Computed values

## Ga<sub>4</sub>GeSb<sub>2</sub>Te in I-42m, tetragonal
PBEsol results
incompressibility: 51 GPa

## Y<sub>2</sub>Ge<sub>2</sub>O<sub>7</sub> (yttrium pyrogermanate) in P4<sub>3</sub>2<sub>1</sub>2, tetragonal
r2SCAN results
incompressibility: 147 GPa

## In<sub>3</sub>CuPt<sub>2</sub>La<sub>3</sub> in P-62m, hexagonal
PBEsol results
incompressibility: 89 GPa

## MoNb<sub>2</sub>S<sub>5</sub>Se in Cm, monoclinic
r²SCAN+D3(BJ) results
incompressibility: 53 GPa

## Ta<sub>2</sub>TiHfGe<sub>2</sub> in I4mm, tetragonal
PBEsol results
incompressibility: 163 GPa

## half-Heusler CoTiAs in F-43m, cubic
PBEsol results
incompressibility: 181 GPa

## Co<sub>6</sub>Hf<sub>3</sub>B<sub>3</sub>Si<sub>2</sub>Ge in Fmm2, orthorhombic
PET-OMat-S (machine-learned potential) results
incompressibility: 206 GPa

## Zr4SeS3 in C2
SevenNet-0+D3(BJ) (machine-learned potential) results
incompressibility: 137 GPa

## InGa<sub>5</sub>Sb<sub>3</sub>Bi<sub>3</sub> in Pmm2, orthorhombic
PET-MAD-S 1.6 (machine-learned potential) results
incompressibility: 43 GPa

## AuTi<sub>2</sub> in I4/mmm, tetragonal
PBEsol results
incompressibility: 150 GPa

## NiRh<sub>2</sub> in P-3m1, trigonal
PBEsol results
incompressibility: 266 GPa

## LaAuGa2 in Cmcm
r2SCAN results
incompressibility: 86 GPa

## CaRh3Ge2 in P6/mmm
HSE06 results
incompressibility: 152 GPa

## GaCu<sub>2</sub>PdSc<sub>4</sub> in R-3m, rhombohedral
PET-OMat-S (machine-learned potential) results
incompressibility: 90 GPa

## BiGaO<sub>4</sub> in Cmmm, orthorhombic
r2SCAN results
incompressibility: 182 GPa

## Ca2IrRhSi2 in P21/m
MACE-MPA-0 (machine-learned potential) results
incompressibility: 80 GPa

## Zn<sub>2</sub>CdMgSe<sub>4</sub> in Cm, monoclinic
PET-OMat-S (machine-learned potential) results
incompressibility: 50 GPa

## BiTaTi<sub>2</sub> in P4/mmm, tetragonal
PBEsol results
incompressibility: 133 GPa

## TiZrHfCo<sub>6</sub>Si<sub>6</sub> in Fmm2, orthorhombic
SevenNet-0 (machine-learned potential) results
incompressibility: 175 GPa

## NiO<sub>2</sub>F in C222<sub>1</sub>, orthorhombic
PBEsol results
incompressibility: 100 GPa

## Au<sub>7</sub>PtTi in Imm2, orthorhombic
EAM (force field) results
incompressibility: 154 GPa

## Ir<sub>5</sub>NbTa<sub>3</sub> in Imm2, orthorhombic
MACE-MPA-0 (machine-learned potential) results
incompressibility: 264 GPa

## SnTa<sub>2</sub>Se<sub>4</sub> in Imm2, orthorhombic
PBEsol results
incompressibility: 56 GPa

## Pd<sub>2</sub>Co<sub>5</sub>Fe<sub>7</sub> in P4/mmm, tetragonal
SevenNet-0 (machine-learned potential) results
incompressibility: 117 GPa

## Fe3PtNi4 in Cmmm
PBEsol results
incompressibility: 224 GPa

## BiAu<sub>4</sub>Ba in F-43m, cubic
MACE-MPA-0 (machine-learned potential) results
incompressibility: 70 GPa

## AlGaNAs in Pmn2<sub>1</sub>, orthorhombic
PBEsol results
incompressibility: 109 GPa

## Ni<sub>3</sub>Pt<sub>2</sub>Co<sub>2</sub> in R-3m, rhombohedral
SevenNet-0 (machine-learned potential) results
incompressibility: 236 GPa

## NbTaTi<sub>10</sub> in C2/m, monoclinic
PBEsol results
remark: doubtful: it relaxed to a cell whose proportions differ from the given one's by over 8%
incompressibility: 128 GPa

## CsRbTlSb in Imm2
r2SCAN results
incompressibility: 14 GPa

## AlAu<sub>4</sub>Ti<sub>3</sub> in I4/mmm, tetragonal
PET-OMat-S (machine-learned potential) results
incompressibility: 131 GPa

## BiLaCa<sub>2</sub>O<sub>6</sub> in R-3, rhombohedral
SevenNet-l3i5 (machine-learned potential) results
incompressibility: 99 GPa